Computed values

W3MoS7Se [P3m1, No. 156] (-1% (0001) biaxial strain) was studied in GFN1-xTB (tight binding), where its energy relative to the unstrained cell equals 2.432 meV/atom and its mean in-plane stress, positive in tension equals -2.280 GPa. CrTiHfN3 [I4mm] (+2.25% shear strain between [110] and [001]) was studied in CHGNet 0.3.0 (machine-learned potential), where its energy relative to the unstrained cell equals 0.697 meV/atom and its shear stress equals 0.987 GPa. tantalum arsenide (TaAs) [I41md, No. 109] (+3% (110) biaxial strain) was studied in PET-OMat-S (machine-learned potential), where its energy relative to the unstrained cell equals 34.98 meV/atom and its mean in-plane stress, positive in tension equals 10.04 GPa. rhombohedral aluminum carbide (+1% [0001] uniaxial strain) was studied in DFT-PBEsol, where its energy relative to the unstrained cell equals 1.241 meV/atom and its uniaxial stress, positive in tension equals 3.477 GPa. Within PW91, ordered Cd0.5Zn0.5Se [R3m, No. 160] (+1.5% (0001) biaxial strain) is found to have an energy relative to the unstrained cell of 3.271 meV/atom and a mean in-plane stress, positive in tension of 1.289 GPa. Within SevenNet-0 (machine-learned potential), AgCu2Sn [Amm2, No. 38] (+2% biaxial strain in (100), no Poisson relaxation) is found to have an energy relative to the unstrained cell of 6.784 meV/atom and a mean in-plane stress, positive in tension of 3.116 GPa. ordered AlP0.5As0.5 [P3m1, No. 156] (-1% [0001] uniaxial strain) was studied in DFT-PBE, where its energy relative to the unstrained cell equals 0.987 meV/atom and its uniaxial stress, positive in tension equals -1.411 GPa. α-Fe2O3 [R-3c] (+4.5% biaxial strain in the (0001) plane) was studied in rigid-ion Morse (force field), where its energy relative to the unstrained cell equals 45.35 meV/atom and its mean in-plane stress, positive in tension equals 16.41 GPa. Within PBEsol+D3(BJ), 1T-tin disulfide (+2% (0001) biaxial strain) is found to have an energy relative to the unstrained cell of 6.770 meV/atom and a mean in-plane stress, positive in tension of 2.538 GPa. Within DFT (LDA), Pb3SSe2 [C2/m, No. 12] (+3.6% biaxial strain in (001), no Poisson relaxation) is found to have an energy relative to the unstrained cell of 26.48 meV/atom and a mean in-plane stress, positive in tension of 4.177 GPa. Within PET-OMAD-S (machine-learned potential), Hf2ZrNbO8 [P-4m2] (-1% biaxial strain in the (110) plane) is found to have an energy relative to the unstrained cell of 2.902 meV/atom and a mean in-plane stress, positive in tension of -4.403 GPa. Within LAK, an ultrathin sheet of InScSTe2 (isotropic in-plane strain of +1%) is found to have an energy relative to the unstrained cell of 1.646 meV/atom and a mean in-plane stress, positive in tension of 1.070 N/m.